Calculated properties

Crystal; System; Theory; Remark; Result
AlN(10-10) surface with one NH2 bonded to each topmost Al atom and one H to each topmost N atom; reaction N-H* + AlH3(NEtMe2) → N-AlH2(NEtMe2)* + H2 (first ligand exchange), periodic cell with a 0.93 nm² cross section; r²SCAN+rVV10; -; "highest occupied level of the slab relative to the vacuum level after the reaction and removal of any gaseous product -4.52 eV; E_LUMO of the reacted slab vs. vacuum (any gas-phase product removed) -0.78 eV; shift in the cell's dipole toward the vacuum after the step and purge of any gaseous product, referenced to the pre-step surface 0.36 e Å"
F-terminated Ge(100)-(2×1) (one F per dimer atom); "etch step F2(g) → F (on a further Ge and a further Ge) + F (on the site's own Ge), with the surface's Ge-Ge parted (the first reaction of F2 near the Ge-Ge back bond of (*Ge)GeF3; once the site has reacted with 2 F2), periodic slab with a lateral area of 1.28 nm²"; r²SCAN+rVV10; its k-points omit Γ, so the gap may be too wide; "E_HOMO (slab, before reaction, vs. vacuum) -7.50 eV; vacuum-aligned LUMO level of the starting slab -6.06 eV"
geminal-silanol-terminated α-quartz SiO2(0001) (9.7 OH nm⁻²); etch step (*O)2SiF2 + HF(g) + MeOH(g) → (*O)SiF3 + *OH + CH3OH(g) (HF breaking the Si-O back bond, with MeOH as the proton's relay), periodic slab with a lateral area of 1.44 nm²; r²SCAN+rVV10; -; "E_HOMO (slab, before reaction, vs. vacuum) -8.17 eV; vacuum-aligned LUMO level of the starting slab -1.95 eV; highest occupied energy level of the slab relative to vacuum after the reaction step and removal of any gaseous product -8.19 eV; slab LUMO energy vs. vacuum after reaction, with any gas-phase product removed -1.94 eV"
Cl-terminated Si0.5Ge0.5(100)-(2×1) with one Cl per dimer atom; "etch step H(g) → H (on the site's neighbour Si), with none of the surface's bonds parted (the first reaction of H• near the Si-Si back bond of (*Si)2SiCl2; once the site has reacted with 1 Cl2), near the site: one Si that starts bonded to Si at 2.33, Si at 2.35, Si at 2.35 and Ge at 2.41 Å, 1.22 nm² cell"; r²SCAN+rVV10; "includes the strain of a crowded layer; its k-points omit Γ, so the gap may be too wide; one random arrangement of the alloy"; "E_HOMO (slab, before reaction, vs. vacuum) -6.28 eV; vacuum-aligned LUMO level of the starting slab -4.85 eV"